1. PdBaGeSi2 (I4mm): r2SCAN meta-GGA resistivity from phonons at 300 K (in the basal plane) 21.99 μΩ cm, resistivity from phonons at 300 K (along c) 51.72 μΩ cm, electron-phonon coupling constant λ 0.597, electrons' mean free path at 300 K 6.435 nm
2. ordered Ba2As0.5P0.5 (P4/mmm): r2SCAN meta-GGA resistivity from phonons at 300 K (in the basal plane) 61.39 μΩ cm, resistivity from phonons at 300 K (along c) 61.27 μΩ cm, electron-phonon coupling constant λ 0.332, electrons' mean free path at 300 K 5.509 nm
3. TaRuAl (P-62m): r2SCAN meta-GGA (remark: doubtful) resistivity from phonons at 300 K (in the basal plane) 105.7 μΩ cm, resistivity from phonons at 300 K (along c) 172.6 μΩ cm, electron-phonon coupling constant λ 0.576, electrons' mean free path at 300 K 4.564 nm
4. Ti4C2SbTe (P-6m2): r2SCAN meta-GGA resistivity from phonons at 300 K (in the basal plane) 29.50 μΩ cm, resistivity from phonons at 300 K (along c) 49.05 μΩ cm, electron-phonon coupling constant λ 0.448, electrons' mean free path at 300 K 5.053 nm
5. In3P2As (P-3m1): r2SCAN meta-GGA resistivity from phonons at 300 K (in the basal plane) 44.26 μΩ cm, resistivity from phonons at 300 K (along c) 45.88 μΩ cm, electron-phonon coupling constant λ 1.087, electrons' mean free path at 300 K 2.852 nm
6. ZnCu3W2 (P4/mmm), on the lattice of W2Ir3Zn: r2SCAN meta-GGA resistivity from phonons at 300 K (in the basal plane) 15.02 μΩ cm, resistivity from phonons at 300 K (along c) 39.52 μΩ cm, electron-phonon coupling constant λ 0.545, electrons' mean free path at 300 K 7.561 nm
7. Mg2CuSn (P4/mmm), on the lattice of Mg2AuSn: DFT (PBEsol) resistivity from phonons at 300 K (in the basal plane) 9.522 μΩ cm, resistivity from phonons at 300 K (along c) 11.63 μΩ cm, electron-phonon coupling constant λ 0.613, electrons' mean free path at 300 K 9.117 nm
8. TaZrC2 (P4mm), on the lattice of TiTaC2: r2SCAN meta-GGA resistivity from phonons at 300 K (in the basal plane) 16.25 μΩ cm, resistivity from phonons at 300 K (along c) 12.03 μΩ cm, electron-phonon coupling constant λ 0.533, electrons' mean free path at 300 K 7.783 nm
9. Pt6TiZn (P4/mmm): r2SCAN meta-GGA resistivity from phonons at 300 K (in the basal plane) 19.00 μΩ cm, resistivity from phonons at 300 K (along c) 21.50 μΩ cm, electron-phonon coupling constant λ 0.341, electrons' mean free path at 300 K 6.638 nm
10. ordered Ba0.5Ca0.5MoN (P-4m2): r2SCAN meta-GGA resistivity from phonons at 300 K (in the basal plane) 17.92 μΩ cm, electron-phonon coupling constant λ 0.282, electrons' mean free path at 300 K 9.709 nm
11. MoAlSiN (P6_3mc): r2SCAN meta-GGA resistivity from phonons at 300 K (in the basal plane) 45.06 μΩ cm, resistivity from phonons at 300 K (along c) 89.67 μΩ cm, electron-phonon coupling constant λ 1.219, electrons' mean free path at 300 K 1.911 nm
12. CaLaIr (P3m1): DFT (PBEsol) (remark: doubtful) resistivity from phonons at 300 K (in the basal plane) 60.28 μΩ cm, resistivity from phonons at 300 K (along c) 55.36 μΩ cm, electron-phonon coupling constant λ 0.229, electrons' mean free path at 300 K 10.23 nm
13. Rh2NiIn4 (I4/mmm): r2SCAN meta-GGA resistivity from phonons at 300 K (in the basal plane) 15.71 μΩ cm, resistivity from phonons at 300 K (along c) 24.00 μΩ cm, electron-phonon coupling constant λ 0.408, electrons' mean free path at 300 K 7.708 nm
14. Al2ZnAuY (I4mm): r2SCAN meta-GGA resistivity from phonons at 300 K (in the basal plane) 12.45 μΩ cm, resistivity from phonons at 300 K (along c) 15.90 μΩ cm, electron-phonon coupling constant λ 0.349, electrons' mean free path at 300 K 10.39 nm
15. Mo4Nb3 (R3m): r2SCAN meta-GGA resistivity from phonons at 300 K (in the basal plane) 6.010 μΩ cm, resistivity from phonons at 300 K (along c) 6.762 μΩ cm, electron-phonon coupling constant λ 0.276, electrons' mean free path at 300 K 14.84 nm
16. SrTaIr2Al (I-4m2): r2SCAN meta-GGA resistivity from phonons at 300 K (in the basal plane) 43.22 μΩ cm, resistivity from phonons at 300 K (along c) 50.61 μΩ cm, electron-phonon coupling constant λ 0.438, electrons' mean free path at 300 K 4.092 nm
17. MgCaSi (P6_3mc): DFT (PBEsol) (remark: doubtful) resistivity from phonons at 300 K (in the basal plane) 45.44 μΩ cm, resistivity from phonons at 300 K (along c) 78.06 μΩ cm, electron-phonon coupling constant λ 0.122, electrons' mean free path at 300 K 19.71 nm
18. Al3Li2NiY3 (P-62m), on the lattice of Y3NiZn2Al3: r2SCAN meta-GGA (remark: doubtful: a missing or small moment may come from starting with too little spin, or none) resistivity from phonons at 300 K (in the basal plane) 85.19 μΩ cm, resistivity from phonons at 300 K (along c) 56.84 μΩ cm, electron-phonon coupling constant λ 0.511, electrons' mean free path at 300 K 2.455 nm
19. GaZn2SrGe (I4mm): r2SCAN meta-GGA resistivity from phonons at 300 K (in the basal plane) 13.43 μΩ cm, resistivity from phonons at 300 K (along c) 29.23 μΩ cm, electron-phonon coupling constant λ 0.356, electrons' mean free path at 300 K 12.53 nm
20. Al3Ga2NiSc3 (P-62m): r2SCAN meta-GGA resistivity from phonons at 300 K (in the basal plane) 29.66 μΩ cm, resistivity from phonons at 300 K (along c) 31.76 μΩ cm, electron-phonon coupling constant λ 0.180, electrons' mean free path at 300 K 10.35 nm
21. Zn2Cu3Sr (P6/mmm), on the lattice of SrRh3Zn2: r2SCAN meta-GGA resistivity from phonons at 300 K (in the basal plane) 14.03 μΩ cm, resistivity from phonons at 300 K (along c) 5.593 μΩ cm, electron-phonon coupling constant λ 0.352, electrons' mean free path at 300 K 12.42 nm
22. CuNiBa2 (R3m): r2SCAN meta-GGA resistivity from phonons at 300 K (in the basal plane) 47.48 μΩ cm, resistivity from phonons at 300 K (along c) 49.66 μΩ cm, electron-phonon coupling constant λ 0.457, electrons' mean free path at 300 K 4.409 nm
23. Cu3Al (P63/mmc): DFT (PBEsol) resistivity from phonons at 300 K (in the basal plane) 4.969 μΩ cm, resistivity from phonons at 300 K (along c) 3.348 μΩ cm, electron-phonon coupling constant λ 0.257, electrons' mean free path at 300 K 19.64 nm
24. MoHfSi (P-62m): DFT (PBEsol) (remark: doubtful) resistivity from phonons at 300 K (in the basal plane) 156.8 μΩ cm, resistivity from phonons at 300 K (along c) 66.37 μΩ cm, electron-phonon coupling constant λ 0.865, electrons' mean free path at 300 K 1.495 nm
25. PdSr2 (I4/mmm): r2SCAN meta-GGA resistivity from phonons at 300 K (in the basal plane) 24.71 μΩ cm, resistivity from phonons at 300 K (along c) 13.97 μΩ cm, electron-phonon coupling constant λ 0.269, electrons' mean free path at 300 K 18.30 nm
26. AgSr2 (I4/mmm): r2SCAN meta-GGA resistivity from phonons at 300 K (in the basal plane) 20.66 μΩ cm, resistivity from phonons at 300 K (along c) 18.17 μΩ cm, electron-phonon coupling constant λ 0.293, electrons' mean free path at 300 K 10.32 nm
27. LaGeAl3 (I4mm): r2SCAN meta-GGA resistivity from phonons at 300 K (in the basal plane) 25.92 μΩ cm, resistivity from phonons at 300 K (along c) 17.36 μΩ cm, electron-phonon coupling constant λ 0.415, electrons' mean free path at 300 K 8.766 nm
28. W3Ta2Hf (P-3m1): r2SCAN meta-GGA resistivity from phonons at 300 K (in the basal plane) 18.52 μΩ cm, resistivity from phonons at 300 K (along c) 23.18 μΩ cm, electron-phonon coupling constant λ 0.660, electrons' mean free path at 300 K 4.559 nm
29. WHf2B2 (P4/mbm), on the lattice of Ta2WB2: DFT (PBEsol) resistivity from phonons at 300 K (in the basal plane) 15.53 μΩ cm, resistivity from phonons at 300 K (along c) 6.925 μΩ cm, electron-phonon coupling constant λ 0.310, electrons' mean free path at 300 K 10.31 nm
30. CuZnBa2 (P4/mmm), on the lattice of Ba2AuCu: DFT (PBEsol) resistivity from phonons at 300 K (in the basal plane) 52.28 μΩ cm, resistivity from phonons at 300 K (along c) 49.55 μΩ cm, electron-phonon coupling constant λ 1.113, electrons' mean free path at 300 K 2.303 nm
31. CuPdTiHf (P4mm): r2SCAN meta-GGA resistivity from phonons at 300 K (in the basal plane) 19.81 μΩ cm, resistivity from phonons at 300 K (along c) 23.05 μΩ cm, electron-phonon coupling constant λ 0.339, electrons' mean free path at 300 K 6.679 nm
32. W3V2Hf2 (R-3m), on the lattice of Ti2V2W3: DFT (PBEsol) resistivity from phonons at 300 K (in the basal plane) 27.65 μΩ cm, resistivity from phonons at 300 K (along c) 24.15 μΩ cm, electron-phonon coupling constant λ 0.789, electrons' mean free path at 300 K 3.052 nm